| formula | functional | remark | result |
|---|---|---|---|
| trigonal Tm₂O₂S(0001) on a cubic SrSe(100) substrate | r²SCAN+rVV10 with HSE06 band edges | 4f levels left out | VBO (Tm₂O₂S − SrSe) -0.592 eV; CBO (Tm₂O₂S − SrSe) 0.600 eV |
| cubic ZnSe(110) on a cubic La₂O₃(110) substrate | r²SCAN+rVV10 with HSE06 band edges | - | VBO (ZnSe − La₂O₃) 1.70 eV; CBO (ZnSe − La₂O₃) -0.873 eV |
| orthorhombic MgGeN₂(120) on an orthorhombic KCuO₂(110) substrate | r²SCAN+rVV10 with HSE06 band edges | - | VBO (MgGeN₂ − KCuO₂) 1.27 eV; CBO (MgGeN₂ − KCuO₂) 2.49 eV |
| cubic RbCaF₃(110) on a monoclinic Cu₂GeSe₃(010) substrate | r²SCAN+rVV10 with HSE06 band edges | - | VBO (RbCaF₃ − Cu₂GeSe₃) -5.65 eV; CBO (RbCaF₃ − Cu₂GeSe₃) 2.58 eV |